Computed values

Q: What does HSE give for Cd substituting for Sc (site 2 of 5) in Mg3Sc12Zr [P4/mmm] (1 in 24) (remark: doubtful: it includes the strain energy of another functional's geometry)?
A: The substitution energy is 0.13 eV.

Task: estimate the r²SCAN result for a tin-for-germanium substitution (7-fold site) in orthorhombic Pt3Ge2 [Cmcm, #63] (substitution level 1/12).
Answer: substitution energy 0.16 eV

Task: estimate the r²SCAN result for Co substituting for Rh (site 2 of 3) in Ca2RuRh3Si4 [P-4m2] (1 in 12).
Answer: substitution energy 1.38 eV

Q: What does MACE-MPA-0 (machine-learned potential) give for an iridium-for-cobalt substitution in cubic CoRuV6 [Pm-3, #200] (substitution level 1/4)?
A: The substitution energy is -1.24 eV.

Q: What does LDA give for a gold-for-ruthenium substitution in cubic Ru2MnAs [Fm-3m, #225] (substitution level 1/16) (remark: doubtful: it includes the strain energy of another functional's geometry)?
A: The substitution energy is 1.92 eV.

Task: estimate the MS-PBEl result for K substituting for Sc in wolframite-type ScNbO4 [P2/c] (1 in 8) (remark: doubtful: it includes the strain energy of another functional's geometry).
Answer: substitution energy 9.19 eV

Q: What does r²SCAN give for a zinc-for-copper substitution in tetragonal CuPd4 [I4/mmm, #139] (substitution level 1/5)?
A: The substitution energy is -1.24 eV.

Q: What does PET-MAD-S 1.6 (machine-learned potential) give for a nitrogen-for-boron substitution (site 2 of 2) in beta-MoB2 [R-3m, #166] (substitution level 1/16)?
A: The substitution energy is 3.51 eV.